crystal, space group, functional, result
BaScNi4P4, No. 123, r²SCAN, Re ε_r at 633 nm wavelength 2.0; absorptive part ε_2 of the complex permittivity for 633 nm light 7.3
TiPd3Zn, No. 15, r²SCAN, 3d-projected local density of states at the Fermi level per eV per titanium atom 1.12; 4d-projected local density of states at the Fermi level per eV per palladium atom 0.16; 3d-projected local density of states at the Fermi level per eV per zinc atom 0.009
InGa6Sn, No. 38, r²SCAN, 5s-projected local density of states at the Fermi level per eV per indium atom 0.11; 5p-projected local density of states at the Fermi level per eV per indium atom 0.22; 4s-projected local density of states at the Fermi level per eV per gallium atom 0.089; 4p-projected local density of states at the Fermi level per eV per gallium atom 0.30; 5s-projected local density of states at the Fermi level per eV per tin atom 0.064; 5p-projected local density of states at the Fermi level per eV per tin atom 0.33
Sc3OS, No. 63, r²SCAN, Re ε_r at 633 nm wavelength -0.75; absorptive part ε_2 of the complex permittivity for 633 nm light 12
Fe6Zn2B, No. 225, r²SCAN, formation energy from the elements 0.04 eV/atom
YAg7Zn5, Imm2, r²SCAN, spectral width of the hyperbolic regime 0.00 eV; average interband dielectric loss factor ε″ over the 800–2500 nm band 57
SrNiSn, No. 12, r²SCAN, ρλ product along the least favorable axis 41.1 ×10⁻¹⁶ Ω m²
Rb2Pu3O8(SeO3)2, No. 2, r²SCAN, V/N 17.9 Å3/atom